Computed values

(Al, F) co-substituted perovskite SrHfO$_{3}$ (1 Al on Hf sites and 1 F on O sites per 8 formula units) (lowest-energy config. found, stress = 0, SG P1, pseudocubic a ≤ b ≤ c) was studied in DFT (PBEsol) (remark: not checked against measurements; includes local shifts around the defects), where its mean polar off-centring of hafnium along the a axis equals 0.000 Å, its avg. Hf polar shift ∥ b equals 0.005 Å, its mean Hf polar displacement ⟨u$_{c}$⟩ equals 0.029 Å and its ionic polarisation using formal charges equals 2.3 μC/cm2.
the gas-phase reaction SiH2(NMe2)2 + HF → SiHF(NMe2)2 + H2 was studied in r²SCAN-D4//PBE0-D3(BJ), where its reaction enthalpy at 298 K equals -157.8 kJ mol⁻¹.
Within scalar-relativistic ωB97M-V, the isolated neutral P–Cl diatomic system (lowest state found, referenced to the free atoms) (remark: not checked against measurements) is found to have a two-body interaction energy at 0.15 Å separation of 9227.1 eV, a two-body interaction energy at 0.2 Å separation of 5323.7 eV, a two-body interaction energy at 0.25 Å separation of 3347.4 eV, a two-body interaction energy at 0.3 Å separation of 2272.8 eV, a two-body interaction energy at 0.35 Å separation of 1652.1 eV and a two-body interaction energy at 0.4 Å separation of 1202.4 eV.
Within B3LYP-D4/C-PCM with no outer waters, [Hg(NH$_{3}$)$_{6}$]²⁺(aq) (singlet state, octahedral geometry) is found to have a Hg–N(ammine) bond distance of 2.472 Å.